## β-Si3N4
r2SCAN meta-GGA results
orientation-averaged dn/dp: -1.20 10⁻³ per GPa
highest photoelastic stress coefficient: 3.07 per TPa
highest AO figure of merit for longitudinal acoustic waves: 0.45 10⁻¹⁵ s³/kg
largest Brillouin scattering figure of merit n⁷p²/ρv: 3.1 10⁻⁹ m² s/kg